Simulation summary

rev-vdW-DF2 gives the loss of one H atom from adsorbed CH2CHCHCH2O to the Ru(0001) surface, leaving CH2CHCHCHO* and H* a TS C···H distance (bond cleavage) of 1.60 Å, an absolute value of the transition-state imaginary frequency, frozen slab of 708 cm⁻¹, a net Bader charge of the adsorbate at the transition state of -0.68 e and a ZPE difference between transition state and initial state of -0.19 eV.